Calculated properties

- As₂CuRb₅ (space group No. 194): r2SCAN+rVV10 electron effective mass 0.26 m_e
- CoP₈W (space group No. 163): DFT (r2SCAN) (remark: metallic, and in good metals electrons carry most of the heat) B/G 1.25, longitudinal wave speed cL 7.66 km s⁻¹, sound velocity vT (shear mode) 4.77 km s⁻¹, average sound velocity 5.25 km s⁻¹, Debye characteristic temperature 642 K, minimum phonon thermal conductivity 1.6 W/mK
- gamma-GaSe: r2SCAN+rVV10 shifted to the HSE06 gap theoretical absorption edge offset above Eg 0.25 eV, lowest photon energy with direct absorption coefficient α_dir ≥ 10 μm⁻¹ 3.52 eV, direct-transition absorption coefficient α(589 nm) 1.0 per μm, ideal PCE at 0.5 μm absorber thickness (direct transitions only) 17.9 %
- Ca₂Ga₄Ir₃Mg (space group No. 115): DFT (r2SCAN) unscreened Drude plasma energy 3.94 eV, lowest unscreened intraband plasma energy over electric-field directions 2.90 eV, first (lowest) plasmon energy 14.51 eV, −ε′/ε″ (633 nm) 0.52, solar absorptance at zero transmittance 34 %, T_vis of a 10 nm film 27 %
- BeTe₂Zn (space group No. 26): r2SCAN+rVV10 unsigned quadrupole coupling constant (QCC) of Be 0.052 MHz, Be NQR frequency ν_NQR (highest line) 0.028 MHz
- IrSnAs (space group P21/c): DFT (r2SCAN) colour parameter L* 68, a* 3, CIELAB b* -8, CIE 1976 a,b chroma 9
- Gd₂Sb₄Zn (space group No. 115): r2SCAN+rVV10 Gd 5d projected DOS at the Fermi level (states/eV per Gd atom) 0.19, Gd 4f projected DOS at the Fermi level (states/eV per Gd atom) 0.054, Zn 3d projected DOS at the Fermi level (states/eV per Zn atom) 0.011, Sb 5s projected DOS at the Fermi level (states/eV per Sb atom) 0.024, Sb 5p projected DOS at the Fermi level (states/eV per Sb atom) 0.36
- ZnNiTi(PO4)3 (space group R3c): r2SCAN+U mean Zn Bader volume 10.0 Å3, mean Ni Bader volume 7.7 Å3, mean Ti Bader volume 6.8 Å3, mean P Bader volume 2.8 Å3, mean O Bader volume 14.9 Å3
- Pd₄Si₁₂Sr (space group No. 204): DFT (r2SCAN) electric field gradient asymmetry η at the silicon nucleus 0.53
- FeHf₂Zn (space group No. 123): DFT (r2SCAN) magnetic moment on the hafnium atom -0.27 Bohr magnetons, magnetic moment on the iron atom 1.64 Bohr magnetons, magnetic moment on the zinc atom -0.04 Bohr magnetons
- Ba2Ca4Bi3F2 (space group I4/mmm): r2SCAN+rVV10 N(EF) with SOC 0.33 per eV per atom
- Hf2TiS6 (space group C2/m): r2SCAN+rVV10 Bader partial charge averaged over Hf sites 2.22 e, Bader partial charge averaged over Ti sites 1.88 e, Bader partial charge averaged over S sites -1.06 e
- Ag2NiCl6 (space group Pnnm): hybrid DFT (HSE06) theoretical smallest direct gap 0.73 eV
- Mg₅PdZn₂ (space group No. 140): DFT (r2SCAN) stiffness matrix element C11 94.9 GPa, stiffness matrix element C12 41.9 GPa, stiffness matrix element C13 47.2 GPa, stiffness matrix element C33 65.0 GPa, stiffness matrix element C44 33.8 GPa, stiffness matrix element C66 33.1 GPa
- Cs6H2BrF3 (space group C2/m): r2SCAN+rVV10 mean Cs Bader volume 38.8 Å3, mean H Bader volume 22.2 Å3, mean Br Bader volume 42.2 Å3, mean F Bader volume 18.7 Å3
- Pd3PtSi2 (space group Pmc21): DFT (r2SCAN) imaginary part of the interband dielectric function at 3 eV 13, imaginary part of the interband dielectric function at 5 eV 7.7
- Al₃CaGe (space group No. 107): DFT (r2SCAN) ρ × λ (worst axis) 15.1 ×10⁻¹⁶ Ω m²
- CuNiSb₂Sr₂ (space group No. 187): r2SCAN+rVV10 stiffness matrix element C11 124 GPa, stiffness matrix element C12 54.2 GPa, stiffness matrix element C13 31.9 GPa, stiffness matrix element C33 78.0 GPa, stiffness matrix element C44 32.7 GPa
- Ag3Au4Sn (space group I4/mmm): DFT (r2SCAN) closest Ag–Au contact distance 2.87 angstrom, closest Au–Sn contact distance 2.93 angstrom
- Rb3InSi5O12(OH)2 (space group Cc): DFT (r2SCAN) E_form -2.56 eV per atom
- Al₈Eu₃La (space group No. 160): DFT (r2SCAN) E_form -0.47 eV per atom
- Mn3Pd12Ge (space group P4/mmm): DFT (r2SCAN) saturation magnetisation μ_0M_s 0.73 T, electron spin polarisation at εF -27 %
- Bi₃FO₁₄Se₅ (space group No. 4): DFT (r2SCAN) B/G 1.54, longitudinal wave speed cL 3.20 km s⁻¹, sound velocity vT (shear mode) 1.89 km s⁻¹, average sound velocity 2.09 km s⁻¹, Debye characteristic temperature 245 K, minimum phonon thermal conductivity 0.60 W/mK
- LaO₂SbSe (space group No. 63): DFT (r2SCAN) modulus of rigidity 49.5 GPa, modulus of elasticity in tension 125 GPa, Poisson's ratio σ 0.26, crystal density 6.69 g/cm3, bulk modulus 81.7 GPa, universal anisotropy factor AU 0.55
- Ir₅MgSc₄ (space group No. 123): DFT (r2SCAN) modulus of rigidity 87.2 GPa, modulus of elasticity in tension 224 GPa, Poisson's ratio σ 0.29, crystal density 12 g/cm3, bulk modulus 175 GPa, universal anisotropy factor AU 0.04
- Ag₂CuIn₄ (space group No. 12): DFT (r2SCAN) stiffness matrix element C46 0.0 GPa
- Fr3Ni2F7 (space group I4/mmm): hybrid DFT (HSE06) largest unsigned sphere-projected magnetic moment among nickel sites 1.75 Bohr magnetons
- Ca₂K₃NpSe₆ (space group No. 12), Mössbauer signal from 237Np nuclei: r2SCAN+rVV10 Np isomer shift relative to NpAl₂ -13 mm/s
- Ag₂AuIn (space group No. 119): DFT (r2SCAN) colour parameter L* 87, a* 1, CIELAB b* 4, CIE 1976 a,b chroma 4
- Cs2AuPS4 (space group Pbcm): r2SCAN+rVV10 mean Cs Bader volume 37.6 Å3, mean Au Bader volume 31.4 Å3, mean P Bader volume 10.2 Å3, mean S Bader volume 31.2 Å3
- RaCaMgP2 (space group Cmc21): r2SCAN+rVV10 me*[100] 0.20 m_e, c-axis electron effective mass 0.67 m_e, conduction-band effective mass along b 0.92 m_e
- AgMg₆Pt₅ (space group No. 10): DFT (r2SCAN) reflectivity for light of wavelength 450 nm 62 %, reflectivity for light of wavelength 550 nm 62 %, reflectivity for light of wavelength 633 nm 67 %, reflectivity for light of wavelength 650 nm 67 %